Relaxed structures from a DFT study of interstitial O near the interface of SiO2 on Si0.5Ge0.5(001) strained to Si

They can include metastable forms and reference structures, such as a clean host or a free molecule. Learned potentials proposed many of the starting structures, and made any amorphous part.

A periodic cell (Ge44H6O70Si89, charge -2), relaxed in r2SCAN:
209
Lattice="10.8886 0 0 0 10.8886 0 0.5626 0.159 30.5215" pbc="T T T"
O 8.394 2.727 0.238
Si 1.769 7.248 0.454
Si 4.526 4.165 0.574
Si 3.943 9.456 0.602
Si 1.336 1.324 0.792
Si 7.324 1.581 0.764
Si 7.524 7.388 0.782
Si 9.174 9.127 0.791
Si 9.45 3.818 0.91
Si 3.004 5.633 1.608
Ge 5.598 8.275 1.896
Si 2.819 0.044 2.046
Si 8.304 5.519 2.033
Ge 0.18 8.213 1.965
Ge 5.742 2.808 2.062
Si 8.231 10.803 2.123
Ge 10.83 2.498 2.27
O 1.787 4.784 2.278
Ge 4.224 6.815 3.299
Ge 4.219 1.433 3.396
Si 1.499 9.559 3.434
Si 7.023 4.17 3.501
Ge 9.729 6.795 3.453
Si 6.838 9.55 3.472
Si 1.283 3.896 3.568
Ge 9.48 1.183 3.655
Si 2.857 8.17 4.742
Si 2.869 2.765 4.835
Ge 5.536 5.438 4.832
Si 8.286 8.212 4.771
Si 8.258 2.769 4.912
Ge 0.122 10.777 4.944
Ge 5.506 10.883 4.884
Ge 10.968 5.362 4.96
Ge 1.523 1.363 6.25
Ge 1.555 6.8 6.229
Ge 6.969 6.83 6.222
Si 4.121 9.494 6.234
Ge 6.921 1.377 6.29
Si 9.581 4.044 6.344
Si 4.171 4.097 6.259
Si 9.578 9.466 6.287
Ge 5.559 8.214 7.63
Ge 11.01 8.155 7.645
Si 2.803 10.822 7.641
Ge 11.018 2.731 7.689
Ge 5.54 2.772 7.676
Si 2.844 5.413 7.66
Si 8.226 5.395 7.654
Si 8.262 10.844 7.653
Ge 4.139 1.343 9.026
Ge 9.61 6.753 9.038
Ge 9.598 1.333 9.084
Si 1.528 4.069 9.068
Si 6.941 4.079 9.09
Ge 4.182 6.806 9.069
Si 1.481 9.506 9.06
Si 6.931 9.534 9.062
Si 8.276 8.165 10.4
Ge 5.526 10.871 10.443
Si 2.857 2.735 10.458
Si 8.277 2.75 10.478
Ge 5.568 5.402 10.491
Ge 11.007 5.367 10.456
Si 2.83 8.202 10.455
Ge 10.995 10.819 10.486
Ge 1.528 6.759 11.845
Si 9.571 9.46 11.831
Ge 1.541 1.335 11.859
Ge 6.896 1.383 11.876
Si 4.193 4.051 11.879
Si 9.638 4.053 11.888
Ge 6.991 6.798 11.872
Si 4.14 9.56 11.855
Ge 10.947 8.103 13.206
Ge 5.568 8.242 13.192
Si 8.197 10.783 13.176
Ge 11.051 2.72 13.257
Si 2.884 5.39 13.251
Si 8.319 5.396 13.285
Si 2.843 10.867 13.322
Ge 5.543 2.781 13.375
Ge 9.584 1.233 14.497
Ge 4.246 6.839 14.615
Si 1.442 9.427 14.556
Si 1.574 4.062 14.651
Si 7.004 4.134 14.745
Si 6.894 9.527 14.676
Ge 4.148 1.382 14.823
Ge 9.623 6.766 14.755
Si 10.914 10.702 15.849
Si 8.358 2.645 15.96
Si 2.79 8.158 15.962
Ge 11.115 5.38 16.085
Ge 5.803 5.701 16.108
Si 8.256 8.231 16.071
Si 3.014 2.992 16.204
Ge 5.602 10.88 16.18
O 1.067 0.864 16.565
Si 10.066 3.598 17.23
Si 4.222 4.597 17.346
Si 7.308 1.151 17.417
Si 1.825 6.565 17.382
Si 3.969 9.583 17.36
Si 9.423 9.744 17.361
Si 0.796 1.998 17.685
O 2.293 2.639 17.702
Ge 6.941 7.165 17.758
O 3.061 5.624 17.926
O 8.401 10.917 17.935
H 3.064 10.519 18.088
O 5.005 3.962 18.636
H 9.655 3.967 18.599
O 6.806 1.993 18.735
O 1.112 7.198 18.712
O 9.984 8.953 18.701
Si 5.343 8.53 18.876
O 11.227 1.215 19.031
Si 6.319 3.395 19.374
O 7.545 4.466 19.431
Si 10.636 7.657 19.43
O 9.6 6.398 19.471
Si 8.01 6.024 19.634
O 5.945 9.823 19.733
O 4.771 7.509 20.05
Si 10.94 1.233 20.607
O 5.853 3.106 20.886
O 11.053 8.123 20.93
O 9.35 1.165 20.972
O 0.681 2.591 21.188
O 7.752 6.331 21.232
Si 5.663 10.385 21.225
O 0.729 10.773 21.216
O 4.676 0.772 21.302
O 3.272 2.943 21.546
Si 4.74 2.328 21.745
Si 4.584 7.653 21.651
O 7.068 10.864 21.843
O 1.61 4.957 21.899
Si 10.972 9.436 21.865
O 3.056 7.263 22.013
Si 8.621 0.249 22.102
Si 1.794 3.338 22.078
O 4.959 9.181 22.067
O 9.398 9.718 22.158
O 5.532 6.651 22.488
Si 7.04 6.105 22.671
Si 2.337 6.066 22.826
O 7.03 4.544 23.133
O 0.869 9.174 23.246
O 5.251 2.511 23.276
O 8.758 0.996 23.52
O 1.521 2.84 23.59
O 3.469 5.237 23.631
O 1.325 6.684 23.919
O 7.732 6.967 23.859
Si 6.242 3.497 24.099
H 1.965 3.264 24.332
Si 0.698 8.085 24.424
O 10.029 7.853 24.687
Si 8.147 1.222 24.99
O 7.245 2.568 24.96
O 5.369 4.37 25.144
Si 3.954 5.138 25.16
Si 8.637 7.24 25.173
O 7.271 10.801 25.418
O 4.111 6.609 25.793
O 1.401 8.609 25.759
O 2.785 4.258 25.863
O 8.891 5.829 25.938
O 9.403 1.46 25.976
O 7.988 8.345 26.176
O 5.487 8.869 26.2
H 2.843 10.609 26.31
Si 6.944 9.565 26.428
O 0.842 2.683 26.663
Si 4.594 7.696 26.898
Si 2.171 9.451 26.91
Si 10.226 2.242 27.124
Si 2.104 3.564 27.159
O 9.431 3.624 27.439
Si 9.077 5.21 27.429
O 3.291 8.426 27.519
O 3.218 2.611 27.829
O 5.343 4.214 27.851
O 6.99 10.187 27.925
O 5.454 6.877 28.006
O 1.106 9.967 28.006
O 5.528 1.514 28.146
O 1.682 4.726 28.182
O 7.676 5.423 28.18
O 10.279 6.028 28.158
O 10.379 1.196 28.346
Si 4.684 2.855 28.471
Si 6.113 5.485 28.534
Si 6.259 0.309 28.971
Si 0.639 5.564 29.098
Si 11.108 10.815 29.073
O 1.451 6.828 29.691
O 10.027 9.822 29.751
O 5.159 10.374 29.816
O 7.349 1.005 29.919
H 7.825 7.285 29.866
O 4.575 3.138 30.054
O 5.961 5.358 30.135
O 1.163 0.472 30.244
O 10.947 4.579 30.222
H 2.493 2.553 30.502
O 3.372 8.59 30.489

A periodic cell (Ge44H6O70Si89, charge -2), relaxed in r2SCAN:
209
Lattice="10.8886 0 0 0 10.8886 0 0.5626 0.159 30.5215" pbc="T T T"
O 8.43 2.658 0.265
Si 3.97 9.279 0.577
Si 7.349 1.502 0.733
Si 4.54 4.045 0.695
Si 1.367 1.228 0.758
Si 7.559 7.324 0.759
Si 9.285 9.004 0.799
Si 9.492 3.781 0.852
Si 2.88 5.352 1.771
Ge 0.321 7.94 1.848
Ge 5.662 8.213 1.919
Si 8.331 5.473 2.017
Si 2.785 10.757 2.019
Ge 5.795 2.672 2.109
Si 8.342 10.755 2.07
Ge 0.125 2.615 2.201
Ge 4.2 1.311 3.348
Si 1.56 4.114 3.343
Ge 4.198 6.756 3.255
Ge 9.716 6.832 3.418
Si 1.403 9.434 3.389
Si 7.039 4.125 3.48
Si 6.901 9.547 3.465
Ge 9.612 1.245 3.553
Si 2.89 2.758 4.747
Si 2.865 8.158 4.714
Ge 0.162 5.395 4.818
Ge 5.549 5.427 4.798
Si 8.293 8.173 4.8
Si 8.336 2.749 4.869
Ge 0.153 10.779 4.905
Ge 5.531 10.863 4.869
Ge 1.544 1.374 6.195
Ge 6.965 1.37 6.24
Si 4.199 4.067 6.21
Ge 1.576 6.789 6.195
Ge 6.959 6.808 6.22
Si 4.149 9.475 6.207
Si 9.687 4.058 6.254
Si 9.61 9.476 6.263
Ge 5.59 2.762 7.642
Si 2.871 5.397 7.629
Si 8.304 5.395 7.606
Ge 0.159 8.154 7.622
Ge 5.566 8.191 7.638
Si 2.839 10.843 7.602
Si 8.29 10.846 7.643
Ge 0.173 2.731 7.663
Ge 4.18 1.347 8.999
Si 6.989 4.083 9.05
Ge 9.653 6.759 9.02
Si 1.513 9.517 9.033
Ge 9.637 1.338 9.058
Si 1.552 4.068 9.055
Ge 4.195 6.789 9.059
Si 6.946 9.531 9.05
Si 2.895 2.733 10.443
Si 2.852 8.2 10.449
Si 8.305 8.159 10.391
Ge 5.55 10.884 10.441
Si 8.31 2.745 10.467
Ge 5.606 5.405 10.467
Ge 11.035 5.376 10.45
Ge 11.027 10.83 10.47
Ge 1.537 6.775 11.848
Si 9.598 9.473 11.816
Ge 1.565 1.346 11.85
Ge 6.916 1.394 11.871
Si 4.226 4.062 11.868
Si 9.666 4.06 11.881
Ge 7.01 6.806 11.865
Si 4.17 9.564 11.853
Ge 10.96 8.112 13.217
Ge 5.59 8.241 13.198
Si 8.223 10.799 13.175
Ge 11.076 2.722 13.261
Si 2.913 5.407 13.254
Si 8.344 5.409 13.287
Si 2.868 10.88 13.324
Ge 5.567 2.788 13.376
Ge 9.612 1.242 14.502
Ge 4.273 6.846 14.625
Si 1.462 9.438 14.563
Si 1.595 4.071 14.656
Si 7.024 4.143 14.746
Si 6.916 9.534 14.675
Ge 4.176 1.389 14.827
Ge 9.642 6.773 14.767
Si 10.938 10.716 15.867
Si 8.382 2.652 15.966
Si 2.809 8.162 15.975
Ge 11.133 5.379 16.099
Ge 5.822 5.71 16.127
Si 8.263 8.229 16.09
Si 3.028 2.992 16.22
Ge 5.622 10.882 16.187
O 1.082 0.874 16.595
Si 10.085 3.599 17.253
Si 7.326 1.163 17.423
Si 4.241 4.597 17.361
Si 1.836 6.574 17.401
Si 3.985 9.594 17.373
Si 9.442 9.745 17.37
Si 0.813 1.996 17.732
O 2.306 2.65 17.715
Ge 6.944 7.184 17.793
O 3.075 5.627 17.92
O 8.421 10.925 17.923
H 3.066 10.547 18.058
O 5.028 3.968 18.644
H 9.652 3.99 18.607
O 6.831 2.013 18.729
O 1.124 7.202 18.726
O 10.01 8.957 18.698
Si 5.343 8.556 18.916
O 0.36 1.207 19.07
Si 6.341 3.406 19.393
O 7.561 4.485 19.433
O 9.61 6.414 19.477
Si 10.652 7.669 19.456
Si 8.024 6.038 19.674
O 5.947 9.854 19.749
O 4.762 7.537 20.072
Si 10.951 1.242 20.657
O 5.88 3.103 20.893
O 11.06 8.143 20.946
O 9.356 1.189 20.999
O 0.7 2.611 21.197
Si 5.655 10.423 21.247
O 4.659 0.802 21.297
O 7.762 6.347 21.257
O 0.717 10.777 21.279
O 3.287 2.995 21.49
Si 4.58 7.681 21.685
Si 4.736 2.358 21.751
O 1.622 4.976 21.938
Si 10.938 9.436 21.914
O 7.055 10.925 21.851
O 3.06 7.275 22.043
Si 8.614 0.271 22.129
Si 1.821 3.358 22.087
O 4.949 9.216 22.075
O 9.353 9.717 22.127
O 5.552 6.696 22.501
Si 7.048 6.124 22.711
Si 2.353 6.078 22.88
O 7.003 4.555 23.12
O 5.214 2.55 23.282
O 0.766 9.153 23.317
O 8.784 0.983 23.555
O 1.597 2.807 23.581
O 3.49 5.26 23.679
O 7.755 6.954 23.897
O 1.335 6.693 23.956
Si 6.222 3.524 24.113
H 2.04 3.209 24.34
Si 0.667 8.057 24.508
O 10.033 7.728 24.83
O 7.237 2.583 24.925
Si 8.111 1.226 25.008
O 5.378 4.392 25.172
Si 3.939 5.111 25.229
Si 8.584 7.21 25.281
O 7.188 10.827 25.372
O 2.793 4.123 25.829
O 1.407 8.621 25.802
O 4.033 6.566 25.901
O 9.31 1.456 26.049
O 8.701 5.826 26.102
O 5.416 8.888 26.085
O 7.954 8.416 26.159
H 2.829 10.64 26.323
Si 6.857 9.587 26.382
O 0.757 2.613 26.66
Si 4.616 7.711 26.914
Si 2.186 9.476 26.942
Si 2.002 3.542 27.131
Si 10.138 2.253 27.191
O 9.354 3.632 27.54
Si 8.821 5.2 27.621
O 3.324 8.477 27.553
O 5.248 4.193 27.914
O 1.419 4.798 27.917
O 5.693 7.023 27.893
O 6.88 10.217 27.877
O 3.063 2.672 27.978
O 1.119 9.995 28.038
O 5.361 1.486 28.186
O 10.038 6.056 28.346
O 10.315 1.172 28.396
O 7.432 5.335 28.358
Si 4.58 2.872 28.544
Si 5.744 5.566 28.739
Si 6.165 0.305 28.961
Si 0.536 5.556 29.03
Si 11.048 10.775 29.091
O 3.992 5.928 29.213
O 1.501 6.705 29.643
O 10 9.724 29.739
O 5.141 10.307 29.846
O 7.285 0.995 29.898
H 7.8 7.247 29.856
O 4.577 3.052 30.152
O 11 4.479 30.16
O 1.023 0.407 30.341
Si 3.051 6.713 30.252
H 2.578 2.342 30.388
O 6.054 5.236 30.364
O 3.564 8.268 30.484

A periodic cell (Ge44H6O70Si89, charge -2), relaxed in r2SCAN:
209
Lattice="10.8886 0 0 0 10.8886 0 0.5626 0.159 30.5215" pbc="T T T"
Si 9.458 8.244 0.088
O 3.036 8.125 0.206
O 8.417 2.64 0.268
Si 1.899 6.986 0.613
Si 1.284 1.242 0.699
Si 4.462 4.095 0.676
Si 4.014 9.348 0.684
Si 7.404 1.447 0.804
Si 9.45 3.824 0.771
Si 7.402 7.31 0.759
Ge 0.218 8.169 1.847
Ge 5.809 2.733 2.049
Si 2.941 5.373 1.971
Si 8.27 5.48 1.979
Ge 5.698 8.336 2.04
Si 8.533 10.7 2.021
Si 2.804 10.897 1.993
Ge 0.11 2.694 2.153
Ge 4.227 1.402 3.353
Si 1.563 4.097 3.406
Ge 4.274 6.83 3.359
Ge 9.718 6.818 3.354
Si 1.458 9.553 3.374
Ge 9.576 1.325 3.517
Si 7.02 4.163 3.491
Si 7.023 9.687 3.464
Si 2.868 8.216 4.732
Si 2.907 2.778 4.797
Ge 0.163 5.428 4.816
Si 8.351 8.234 4.763
Si 8.34 2.81 4.876
Ge 5.589 5.469 4.861
Ge 0.131 10.861 4.87
Ge 5.555 10.908 4.853
Ge 1.564 1.379 6.208
Ge 6.969 1.419 6.239
Si 4.211 4.11 6.24
Ge 1.57 6.837 6.193
Ge 7.03 6.86 6.214
Si 4.166 9.537 6.21
Si 9.682 4.109 6.262
Si 9.643 9.519 6.252
Ge 0.179 2.756 7.646
Si 2.87 5.442 7.632
Si 8.329 5.445 7.633
Ge 0.169 8.2 7.63
Ge 5.595 8.231 7.613
Si 2.855 10.868 7.628
Si 8.298 10.881 7.628
Ge 5.605 2.798 7.658
Ge 4.193 1.384 9.011
Si 1.555 4.097 9.047
Ge 4.215 6.831 9.043
Ge 9.669 6.807 9.037
Si 1.526 9.548 9.047
Si 6.958 9.567 9.044
Ge 9.644 1.368 9.051
Si 7.001 4.122 9.058
Si 2.896 2.765 10.444
Ge 11.042 5.401 10.45
Si 2.868 8.225 10.448
Si 8.305 8.195 10.398
Ge 5.56 10.91 10.443
Si 8.318 2.772 10.466
Ge 5.607 5.438 10.466
Ge 11.027 10.858 10.472
Ge 1.567 1.372 11.848
Ge 1.552 6.793 11.843
Si 9.6 9.502 11.821
Ge 6.926 1.417 11.871
Si 4.23 4.089 11.866
Si 9.671 4.084 11.881
Ge 7.012 6.831 11.866
Si 4.179 9.589 11.854
Ge 10.96 8.125 13.207
Ge 5.591 8.259 13.2
Si 8.228 10.821 13.181
Ge 11.074 2.739 13.262
Si 2.914 5.424 13.257
Si 8.344 5.427 13.286
Si 2.867 10.9 13.319
Ge 5.57 2.807 13.37
Ge 9.614 1.261 14.514
Ge 4.272 6.862 14.623
Si 1.456 9.455 14.552
Si 1.594 4.083 14.654
Si 7.028 4.155 14.746
Si 6.92 9.548 14.674
Ge 4.178 1.406 14.818
Ge 9.644 6.785 14.765
Si 10.935 10.722 15.87
Si 8.379 2.665 15.979
Si 2.795 8.173 15.962
Ge 11.127 5.381 16.101
Ge 5.817 5.715 16.119
Si 8.261 8.236 16.089
Si 3.024 2.998 16.215
Ge 5.619 10.894 16.176
O 1.085 0.869 16.605
Si 10.09 3.597 17.267
Si 3.974 9.607 17.346
Si 7.317 1.163 17.425
Si 4.233 4.604 17.352
Si 1.829 6.582 17.392
Si 9.437 9.747 17.375
Si 0.821 1.99 17.744
O 2.31 2.653 17.713
Ge 6.936 7.179 17.782
O 3.07 5.638 17.909
O 8.416 10.929 17.924
H 3.066 10.554 18.053
O 5.012 3.968 18.635
H 9.668 3.991 18.623
O 6.804 1.998 18.733
O 1.113 7.204 18.718
O 10.001 8.958 18.706
Si 5.315 8.543 18.878
O 0.388 1.196 19.087
Si 6.319 3.397 19.388
O 7.546 4.468 19.412
O 9.595 6.404 19.458
Si 10.639 7.659 19.451
Si 8.011 6.02 19.657
O 5.918 9.832 19.722
O 4.697 7.527 20.017
Si 10.95 1.2 20.669
O 5.85 3.105 20.889
O 11.046 8.105 20.949
O 9.348 1.134 20.973
O 0.685 2.558 21.248
O 7.754 6.305 21.245
Si 5.629 10.388 21.223
O 4.652 0.78 21.288
O 0.708 10.73 21.294
O 3.27 2.955 21.546
Si 4.532 7.648 21.631
Si 4.732 2.332 21.761
O 7.038 10.866 21.82
Si 10.921 9.39 21.925
O 1.59 4.931 21.965
O 3.018 7.238 22.012
O 4.913 9.178 22.041
Si 8.593 0.223 22.099
Si 1.801 3.315 22.137
O 9.335 9.672 22.125
O 5.503 6.636 22.412
Si 7.002 6.107 22.682
Si 2.346 6.04 22.876
O 6.983 4.555 23.163
O 5.254 2.496 23.281
O 0.73 9.097 23.337
O 8.738 0.951 23.516
O 1.575 2.779 23.634
O 3.507 5.223 23.644
O 7.652 7.022 23.841
O 1.371 6.66 23.99
Si 6.229 3.481 24.137
H 1.964 3.212 24.406
Si 0.628 7.991 24.522
O 9.994 7.594 24.772
Si 8.128 1.175 24.996
O 7.255 2.542 24.95
O 5.334 4.304 25.197
Si 3.919 5.082 25.203
Si 8.518 7.162 25.215
O 7.207 10.775 25.394
O 2.724 4.205 25.843
O 4.087 6.553 25.835
O 8.496 5.713 25.936
O 1.289 8.577 25.85
O 9.398 1.351 25.967
O 7.975 8.357 26.177
O 5.464 8.81 26.22
H 2.866 10.515 26.204
Si 6.9 9.55 26.432
O 0.74 2.719 26.704
Si 4.576 7.64 26.94
Si 2.177 9.43 26.911
Si 10.146 2.206 27.133
Si 1.979 3.659 27.206
O 9.193 3.489 27.392
Si 8.945 5.104 27.398
O 3.276 8.397 27.539
O 10.278 5.872 27.793
O 3.098 2.683 27.887
O 5.308 4.154 27.949
O 6.931 10.217 27.91
O 5.449 6.826 28.036
O 1.223 10.066 28.041
O 1.565 4.872 28.109
O 5.365 1.463 28.283
O 10.323 1.156 28.36
O 7.646 5.337 28.351
Si 4.554 2.842 28.561
Si 6.064 5.434 28.626
Si 6.196 0.268 29.02
Si 11.377 5.798 29.107
Si 11.044 10.762 29.053
O 9.971 9.647 29.517
O 1.904 6.473 29.782
O 10.466 7.069 29.825
H 7.444 7.193 29.927
O 5.168 10.222 29.852
O 7.29 0.947 29.978
O 10.827 4.524 30.017
H 2.428 2.275 30.206
O 4.436 3.12 30.155
O 5.778 5.354 30.225
O 0.916 0.336 30.393

A periodic cell (Ge44H6O70Si89, charge -1, net moment 1 μB), relaxed in r2SCAN:
209
Lattice="10.8886 0 0 0 10.8886 0 0.5626 0.159 30.5215" pbc="T T T"
O 2.927 8.128 0.024
O 8.424 2.637 0.256
Si 3.963 9.277 0.572
Si 1.34 1.201 0.721
Si 7.324 1.502 0.717
Si 4.503 4.073 0.694
Si 7.519 7.288 0.718
Si 9.184 9.016 0.7
Si 9.495 3.757 0.825
Si 2.856 5.373 1.821
Ge 5.653 8.198 1.909
Si 8.325 5.452 1.979
Ge 0.151 8.123 1.954
Si 2.814 10.79 1.988
Ge 5.773 2.681 2.093
Si 8.33 10.758 2.071
Ge 0.142 2.613 2.177
Ge 4.223 6.741 3.274
Ge 4.217 1.311 3.356
Si 1.564 4.087 3.359
Ge 9.693 6.761 3.432
Si 1.495 9.469 3.403
Ge 9.639 1.232 3.53
Si 7.046 4.109 3.466
Si 6.907 9.52 3.455
Si 2.902 8.136 4.735
Si 2.901 2.74 4.76
Ge 0.181 5.368 4.833
Ge 5.57 5.403 4.805
Si 8.298 8.157 4.802
Si 8.352 2.728 4.852
Ge 0.157 10.763 4.9
Ge 5.55 10.847 4.862
Ge 1.56 1.35 6.198
Ge 6.98 1.358 6.233
Si 4.212 4.052 6.216
Ge 1.585 6.78 6.201
Ge 6.972 6.785 6.225
Si 4.174 9.47 6.218
Si 9.692 4.034 6.254
Si 9.625 9.453 6.261
Ge 5.604 2.745 7.642
Si 2.885 5.387 7.631
Si 8.319 5.377 7.611
Ge 0.17 8.141 7.63
Ge 5.584 8.175 7.642
Si 2.857 10.829 7.612
Si 8.305 10.836 7.638
Ge 0.183 2.708 7.661
Ge 4.197 1.335 9.005
Ge 9.665 6.742 9.023
Si 1.526 9.506 9.038
Si 6.963 9.519 9.049
Ge 9.649 1.322 9.061
Si 1.565 4.052 9.051
Si 7 4.068 9.053
Ge 4.209 6.776 9.062
Si 2.908 2.722 10.445
Ge 11.05 5.361 10.449
Si 8.318 8.147 10.392
Ge 5.567 10.87 10.442
Si 8.322 2.733 10.469
Ge 5.619 5.393 10.47
Si 2.865 8.187 10.451
Ge 11.041 10.819 10.473
Ge 1.551 6.762 11.848
Si 9.612 9.46 11.818
Ge 1.577 1.338 11.852
Ge 6.928 1.383 11.873
Si 9.678 4.049 11.882
Si 4.238 4.051 11.87
Ge 7.021 6.796 11.867
Si 4.184 9.553 11.854
Ge 10.973 8.101 13.217
Ge 5.602 8.23 13.201
Si 8.236 10.788 13.174
Ge 11.088 2.713 13.263
Si 2.927 5.398 13.256
Si 8.358 5.4 13.289
Si 2.882 10.871 13.324
Ge 5.58 2.779 13.378
Ge 9.622 1.234 14.501
Ge 4.284 6.837 14.629
Si 1.475 9.43 14.562
Si 1.607 4.064 14.657
Si 7.036 4.138 14.749
Si 6.929 9.526 14.676
Ge 4.188 1.381 14.827
Ge 9.654 6.765 14.769
Si 10.95 10.71 15.865
Si 8.395 2.647 15.965
Si 2.821 8.156 15.976
Ge 11.146 5.374 16.101
Ge 5.835 5.706 16.131
Si 8.276 8.223 16.091
Si 3.041 2.985 16.221
Ge 5.635 10.877 16.186
O 1.093 0.875 16.584
Si 10.097 3.594 17.253
Si 7.337 1.16 17.426
Si 4.254 4.591 17.365
Si 1.847 6.57 17.407
Si 3.994 9.593 17.37
Si 9.455 9.741 17.371
Si 0.825 1.99 17.73
O 2.319 2.643 17.712
Ge 6.956 7.184 17.797
O 3.087 5.621 17.918
O 8.432 10.92 17.919
H 3.072 10.551 18.043
O 5.043 3.964 18.644
H 9.659 3.988 18.604
O 6.845 2.012 18.728
O 1.135 7.198 18.73
O 10.023 8.953 18.696
Si 5.352 8.562 18.917
O 0.368 1.197 19.063
Si 6.356 3.404 19.397
O 7.574 4.484 19.434
O 9.621 6.413 19.483
Si 10.663 7.668 19.462
Si 8.036 6.037 19.678
O 5.953 9.863 19.746
O 4.77 7.542 20.071
Si 10.96 1.247 20.652
O 5.893 3.105 20.897
O 11.067 8.15 20.95
O 9.366 1.198 20.995
O 0.71 2.622 21.177
Si 5.662 10.433 21.245
O 4.663 0.81 21.299
O 7.767 6.351 21.259
O 0.726 10.786 21.283
O 3.295 3.011 21.486
Si 4.585 7.691 21.683
Si 4.74 2.367 21.75
O 7.062 10.937 21.847
O 1.623 4.989 21.933
Si 10.944 9.446 21.916
O 3.062 7.291 22.04
Si 8.621 0.283 22.125
Si 1.825 3.37 22.075
O 4.958 9.226 22.073
O 9.36 9.73 22.132
O 5.554 6.705 22.502
Si 7.049 6.133 22.71
Si 2.355 6.092 22.872
O 7.002 4.566 23.128
O 5.211 2.561 23.285
O 0.768 9.163 23.323
O 8.787 1.002 23.552
O 1.594 2.815 23.568
O 3.495 5.274 23.669
O 7.754 6.963 23.901
O 1.344 6.704 23.961
Si 6.218 3.535 24.115
H 2.041 3.215 24.324
Si 0.668 8.065 24.508
O 10.036 7.732 24.838
O 7.233 2.595 24.933
Si 8.107 1.239 24.999
O 5.373 4.401 25.18
Si 3.937 5.127 25.218
Si 8.582 7.223 25.279
O 7.183 10.837 25.356
O 2.784 4.149 25.823
O 1.396 8.632 25.812
O 4.027 6.577 25.904
O 9.296 1.463 26.06
O 8.692 5.845 26.117
O 5.411 8.894 26.083
O 7.95 8.428 26.161
H 2.83 10.654 26.319
Si 6.851 9.6 26.364
O 0.731 2.665 26.655
Si 4.605 7.723 26.91
Si 2.187 9.49 26.937
Si 1.981 3.589 27.118
Si 10.123 2.276 27.186
O 9.328 3.645 27.555
Si 8.801 5.212 27.626
O 3.319 8.491 27.562
O 5.218 4.208 27.938
O 1.416 4.863 27.902
O 5.664 7.034 27.913
O 6.861 10.243 27.857
O 3.023 2.708 27.98
O 1.136 10.02 28.053
O 5.311 1.5 28.224
O 10.331 1.202 28.4
O 7.41 5.343 28.367
O 10.006 6.066 28.382
Si 4.532 2.893 28.558
Si 5.735 5.578 28.741
Si 6.136 0.305 28.948
Si 11.403 5.563 29.035
Si 11.029 10.784 29.074
O 3.958 5.948 29.252
O 1.446 6.71 29.722
O 9.946 9.716 29.661
H 7.762 7.219 29.817
O 5.131 10.272 29.826
O 7.259 0.981 29.898
O 11.005 4.438 30.131
O 4.501 3.089 30.171
H 2.514 2.247 30.263
Si 3.012 6.729 30.274
O 0.928 0.344 30.409
O 6.031 5.253 30.373
